monoclinic Ag₂In₂TeS₃ in C2
functional: r²SCAN+rVV10
lattice contribution to the thermal conductivity along a at 300 K (Boltzmann transport, r2SCAN functional): 0.69 W/m·K
b-axis κl at T = 300 K obtained by solving the BTE with the r²SCAN functional: 0.50 W/m·K
lattice thermal conductivity along the c axis at 300 K (BTE, r2SCAN): 0.65 W/m·K
phonon mean free path at 50% cumulative lattice thermal conductivity at 300 K (BTE, r2SCAN): 5.4 nm
direction-averaged phonon thermal conductivity of the isotopically pure crystal at 300 K from the Boltzmann transport equation with r2SCAN: 0.59 W/m·K
proportion of heat-carrying phonon scattering due to four-phonon interactions in an r2SCAN BTE calculation at 300 K: 32.3 %

CuP3O9 in P212121, (021) surface
functional: r²SCAN+U
surface energy σ: 0.45 J/m^2